Computed values

Formula	Symmetry	Case	Theory	Ionization potential [eV]
S1 Te1 W1	Imm2, No. 44	free-standing 2D crystal, 1 monolayer	r²SCAN+D3(BJ)	5.11